Computed values

compound & symmetry & case & theory & remark & result \\
\hline
β-silicon nitride & - & Hᵢ-V_N complex, charge -2, on the N site with 3 Si at 1.73 to 1.74 Å & r²SCAN & such values missed their lab check; the frozen core may make Si's shifts 10 to 20% too large & initial-state Si 2p core-level binding energy shift relative to the pristine crystal for an atom 1.0 Å from the defect center -1.92 eV; initial-state chemical shift of the Si 2p binding energy with respect to the defect-free host, averaged over 2 atoms located 2.0 Å from the center of the defect -1.99 eV; initial-state Si 2p core-level binding energy shift relative to the pristine crystal for an atom 2.9 Å from the defect center -0.82 eV; initial-state chemical shift of the Si 2p binding energy with respect to the defect-free host, averaged over 2 atoms located 3.5 Å from the center of the defect -1.15 eV \\
diamond cubic silicon & - & Hᵢ-Au_Si complex, charge -2 & r²SCAN & such values missed their lab check; one k-point can split like atoms by about 0.3 eV; the frozen core may make Si's shifts 10 to 20% too large & initial-state chemical shift of the Si 2p binding energy with respect to the defect-free host, averaged over 3 atoms located 2.3 Å from the center of the defect -1.00 eV; initial-state chemical shift of the Si 2p binding energy with respect to the defect-free host, averaged over 3 atoms located 3.1 Å from the center of the defect -0.63 eV; initial-state Si 2p core-level binding energy shift relative to the pristine crystal for an atom 3.2 Å from the defect center -0.82 eV; initial-state Si 2p core-level binding energy shift relative to the pristine crystal for an atom 3.6 Å from the defect center -0.47 eV; initial-state chemical shift of the Si 2p binding energy with respect to the defect-free host, averaged over 2 atoms located 3.7 Å from the center of the defect -0.48 eV; initial-state chemical shift of the Si 2p binding energy with respect to the defect-free host, averaged over 6 atoms located 4.0 Å from the center of the defect -0.68 eV \\
alpha-quartz SiO2 & P3221 & vacancy of O next to a vacancy of O, charge 0 & r²SCAN & such values missed their lab check; the frozen core may make Si's shifts 10 to 20% too large & initial-state Si 2p core-level binding energy shift relative to the pristine crystal for an atom 1.9 Å from the defect center -0.18 eV; initial-state Si 2p core-level binding energy shift relative to the pristine crystal for an atom 2.0 Å from the defect center -0.15 eV; initial-state Si 2p core-level binding energy shift relative to the pristine crystal for an atom 2.1 Å from the defect center -0.23 eV; initial-state Si 2p core-level binding energy shift relative to the pristine crystal for an atom 2.9 Å from the defect center -0.19 eV; initial-state Si 2p core-level binding energy shift relative to the pristine crystal for an atom 3.7 Å from the defect center 0.12 eV; initial-state Si 2p core-level binding energy shift relative to the pristine crystal for an atom 4.7 Å from the defect center 0.14 eV \\
4H-silicon carbide & P6₃mc & V_C-O_C complex, 4H polytype, charge +2, on the C site with 4 Si at 1.89 Å and the C site with 4 Si at 1.88 to 1.90 Å & r²SCAN & such values missed their lab check; the frozen core may make Si's shifts 10 to 20% too large & initial-state Si 2p core-level binding energy shift relative to the pristine crystal for an atom 1.5 Å from the defect center 0.96 eV; initial-state Si 2p core-level binding energy shift relative to the pristine crystal for an atom 2.0 Å from the defect center 1.79 eV; initial-state chemical shift of the Si 2p binding energy with respect to the defect-free host, averaged over 2 atoms located 2.5 Å from the center of the defect 1.39 eV; initial-state chemical shift of the Si 2p binding energy with respect to the defect-free host, averaged over 2 atoms located 3.0 Å from the center of the defect 1.62 eV; initial-state Si 2p core-level binding energy shift relative to the pristine crystal for an atom 3.5 Å from the defect center 0.34 eV \\
zinc blende SiGe & F4̄3m & Oᵢ-V_Ge complex, an ordered alloy, charge 0 & r²SCAN & such values missed their lab check; one k-point can split like atoms by about 0.3 eV; the frozen core may make Si's shifts 10 to 20% too large & initial-state chemical shift of the Si 2p binding energy with respect to the defect-free host, averaged over 2 atoms located 1.9 Å from the center of the defect 0.81 eV; initial-state chemical shift of the Si 2p binding energy with respect to the defect-free host, averaged over 2 atoms located 2.6 Å from the center of the defect 0.26 eV; initial-state chemical shift of the Si 2p binding energy with respect to the defect-free host, averaged over 2 atoms located 4.2 Å from the center of the defect -0.09 eV \\
zircon (ZrSiO₄) & - & Hᵢ, charge -1 & r²SCAN & such values missed their lab check; the frozen core may make Si's shifts 10 to 20% too large & initial-state chemical shift of the Si 2p binding energy with respect to the defect-free host, averaged over 2 atoms located 1.6 Å from the center of the defect -0.31 eV \\